Calculated properties

V$_{2}$FeO$_{6}$ in C2/m, No. 12 | r²SCAN+U (remark: the magnetic order is undecided) | magnetic moment 0.00 μB per atom
Mg16MnSn15O48 in R3 | r²SCANh (remark: the magnetic order is undecided) | magnetic moment 0.04 μB per atom
Nb$_{12}$CoBi$_{3}$O$_{36}$ in P1, No. 1 | DFT (r2SCAN) (remark: the magnetic order is undecided) | magnetic moment 0.08 μB per atom
Al$_{15}$YAs$_{16}$S$_{48}$ in Cm, No. 8 | optB86b-vdW | magnetic moment 0.00 μB per atom
GaUGe$_{2}$ in P4/mmm, No. 123 | DFT (r2SCAN) | magnetic moment 0.00 μB per atom
SrAg2 in Imma | r²SCAN+rVV10 | magnetic moment 0.00 μB per atom
Hf4NiGa in P4/mcc | DFT (r2SCAN) (remark: the magnetic order is undecided) | magnetic moment 0.09 μB per atom
W$_{7}$RhSe$_{16}$ in Amm2, No. 38 | r²SCAN+rVV10 | magnetic moment 0.00 μB per atom
YLi$_{5}$S$_{4}$ in Immm, No. 71 | DFT (r2SCAN) | magnetic moment 0.00 μB per atom
SrSiF$_{6}$ in R$\bar{3}$m, No. 166 | r²SCAN+rVV10 | magnetic moment 0.00 μB per atom
Heusler Ni2ZrGa in Fm-3m | r²SCAN+rVV10 | magnetic moment 0.00 μB per atom
V$_{2}$TiN$_{3}$ in Immm, No. 71 | DFT (r2SCAN) | magnetic moment 0.00 μB per atom
Mg15Hf48AuN16 in Fmm2 | DFT (r2SCAN) | magnetic moment 0.00 μB per atom
Y$_{2}$Ge$_{3}$O$_{9}$ in P6$_{3}$/mcm, No. 193 | hybrid DFT (HSE06) | magnetic moment 0.00 μB per atom
Zn$_{4}$Cr$_{3}$VP$_{8}$O$_{28}$ in P1, No. 1 | r²SCAN+U (remark: the magnetic order is undecided) | magnetic moment 0.16 μB per atom
ordered HgTe$_{0.25}$Se$_{0.75}$ in I$\bar{4}$2m, No. 121 | r²SCAN+rVV10 | magnetic moment 0.00 μB per atom
K$_{3}$AsSe$_{3}$ in P2$_{1}$3, No. 198 | r²SCAN+rVV10 | magnetic moment 0.00 μB per atom
Pd$_{2}$GdO$_{4}$ in I4$_{1}$/a, No. 88 | DFT (r2SCAN) (remark: the magnetic order is undecided) | magnetic moment 0.00 μB per atom
ZnAl2O4 spinel in Fd-3m | r²SCAN0 | magnetic moment 0.00 μB per atom
ordered ZrSe$_{1.5}$S$_{1.5}$ in Pm, No. 6 | HSE06+D3 | magnetic moment 0.00 μB per atom
Co$_{5}$Ba$_{5}$O$_{14}$ in P$\bar{3}$m1, No. 164 | r²SCAN+rVV10 (remark: the magnetic order is undecided) | magnetic moment 0.46 μB per atom
SrAs$_{2}$S$_{4}$ in P1, No. 1 | r²SCAN+rVV10 | magnetic moment 0.00 μB per atom
In$_{2}$Sc$_{4}$O in I4/mmm, No. 139 | r²SCAN+rVV10 | magnetic moment 0.00 μB per atom
ordered PdIn$_{0.5}$Al$_{0.5}$ in Fm$\bar{3}$m, No. 225 | DFT (r2SCAN) | magnetic moment 0.00 μB per atom